First-principles data

[HSE06] MgZn2SeTe2 in P3m1, No. 156: computed maximum gap around the Fermi energy = 1.532 eV, computed energy gap between occupied and unoccupied states = 1.532 eV